First-principles data

| Formula | Case | Functional | Remark | Shortest bond length Hf-O [Å] | Longest bond length Hf-O [Å] | Bond length Hf-O (to the adsorbate) [Å] |
|---|---|---|---|---|---|---|
| amorphous HfO₂ with 6.7 OH groups/nm² | surface Hf atom (bonded to 6 O, and to O of the adsorbate; 3.2 Å below the adsorbate-free surface's top heavy atom) beside intact adsorbed acetylacetone (enol), adsorbed at an areal density of 0.84/nm² | r²SCAN+rVV10 | one small patch, and a learned potential made the glass | 2.01 | 2.29 | 2.37 |